{"compound": "c-boron nitride", "system": "pair made of a Be-on-B substitution and a Be-on-B substitution, charge -1, spin 1/2, about C2v symmetry, nucleus: B with 4 N at 1.53 to 1.57 Å, 2.95 Å from the atom with the most spin, mean of 4 alike", "method": "DD-PBE0 on HSE06 geometries", "a_iso(¹¹B) [MHz]": -5.29, "axial part b of the boron-11 hyperfine tensor (where A∥ = a + 2b) [MHz]": 0.57, "¹¹B nuclear quadrupole coupling eQV_zz/h [MHz]": -0.44, "local spin population from Voronoi analysis [electrons]": -0.003}